Simulation summary

r²SCAN with HSE06 band edges gives H in an interstitial position in ZrMgN2 [I41/amd, tetragonal] (in the growth limit that most favours this defect) a formation energy ΔE_f with the Fermi level at the center of the bandgap of 0.68 eV.
r²SCAN predicts that the (001) Ag2GdSi2 surface [I4/mmm, tetragonal] (terminated by half a plane of Ag over Si) has a surface energy per unit area of 1.33 J m⁻².
r²SCAN gives the (001) Cu4Hf3Si4 surface [Immm, orthorhombic] (terminated by HfSi2 over Hf) a work function of 4.51 eV.
HSE06 predicts that the (100) quadruple perovskite Fe4Cu3YO12 surface [Im-3, cubic] (terminated by half a plane of Fe over 2 O, from the bulk band edges) has a CBM depth below vacuum of 5.31 eV.